{"formula": "amorphous SiO2 surface at a coverage of 4.1 OH per nm²", "case": "N atom (in C2H7NSi; bonded to 2 C and Si) of the adsorbed product of the step O-H* + O-SiH(NMe2)2* → (O)2SiH(NMe2)* + HNMe2 (earlier: SiH(NMe2)3 binds at O-H and loses NMe2 as HNMe2), areal coverage of 0.69 per square nanometer", "xc": "HSE06 ΔSCF on r2SCAN+rVV10 geometries", "remark": "not checked against measurements; one small patch, and a learned potential made the glass; the surface is metastable, as it has a lower form; the product may have lower forms", "N 1s core-level shift (CLS) referenced to N with 2 C and one Si as bonded neighbors in the free tris(dimethylamino)silane (3DMAS) molecule [eV]": 0.61}